[transition-state theory on r2SCAN+rVV10] amorphous SiO₂ surface with an OH density of 4.1 nm⁻², reaction [C7H17NO2Si]H* + MoO2Cl2 → [C7H17NO2Si]MoO2Cl* + HCl at a full inhibitor layer of (3-aminopropyl)triethoxysilane (bound by APTES + H* → SiC7H18NO2* + C2H6O; 1.4 per nm²), less one molecule per cell,, 1.45 nm² cell, gas at 10 Pa (remark: not checked against measurements; one patch of a glass that a learned potential made; the slab has a lower form; with estimated vibrations): log10 of the site-normalised net rate (s⁻¹) at 250 °C, parallel reactions not considered = -1.1, log10 of the site-normalised net rate (s⁻¹) at 400 °C, parallel reactions not considered = -0.9, log10 of the site-normalised net rate (s⁻¹) at 550 °C, parallel reactions not considered = -0.7
[transition-state theory on r2SCAN+rVV10] clean Ru(0001), reaction [C4H10O3P]H* + Hf(NMe2)4 → [C4H10O3P]Hf(NMe2)3* + HNMe2 (Hf(NMe2)4 = tetrakis(dimethylamido)hafnium) at a full inhibitor layer of butylphosphonic acid (bound by BuPO3H2 → PC4H10O3* + ½ H2; 5.7 per nm²), 1.57 nm² cell, gas at 10 Pa (remark: not checked against measurements; a lower path may exist; from a constrained structure, not a true saddle; the final products' energy is unknown; the reference layer relaxed to a lower form; with estimated vibrations): log10 of the site-normalised net rate (s⁻¹) at 150 °C, parallel reactions not considered = -64.2, log10 of the site-normalised net rate (s⁻¹) at 250 °C, parallel reactions not considered = -53.2, log10 of the site-normalised net rate (s⁻¹) at 350 °C, parallel reactions not considered = -45.7
[transition-state theory on r2SCAN+rVV10] clean W(110), reaction SiH2I2 → SiH2I* + I* at a full inhibitor layer of (dimethylamino)trimethylsilane (bound by SiMe3(NMe2) → SiC5H14N* + ½ H2; 2.0 per nm²), 1.48 nm² cell, gas at 10 Pa (remark: not checked against measurements; from a constrained structure, not a true saddle; other bonds change too; the inhibitors move aside, over an unknown barrier; the top may be a constrained point on the way into the layer; with estimated vibrations): log10 of the site-normalised net rate (s⁻¹) at 250 °C, parallel reactions not considered = -4.0, log10 of the site-normalised net rate (s⁻¹) at 400 °C, parallel reactions not considered = -3.3, log10 of the site-normalised net rate (s⁻¹) at 550 °C, parallel reactions not considered = -2.8
[transition-state theory on ωB97M-V//r2SCAN+rVV10] amorphous Si3N4 with 4.3 NH2 and 4.3 NH per nm², carrying the product of N-H* + Mo(NMe2)4 → N-Mo(NMe2)3* + HNMe2, reaction Mo(NMe2)3* + H2 → MoH(NMe2)2* + HNMe2, 1.16 nm² cell, gas at 10 Pa (remark: not checked against measurements; a structure isn't fully relaxed; its edge-sharing tetrahedra may be unusually reactive; one patch of a glass that a learned potential made; the reference surface relaxed to a lower form; the slab has a lower form): log10 of the site-normalised net rate (s⁻¹) at 150 °C, parallel reactions not considered = -9.5, log10 of the site-normalised net rate (s⁻¹) at 250 °C, parallel reactions not considered = -7.2, log10 of the site-normalised net rate (s⁻¹) at 350 °C, parallel reactions not considered = -5.7, log10 of the site-normalised net rate (s⁻¹) at 450 °C, parallel reactions not considered = -4.6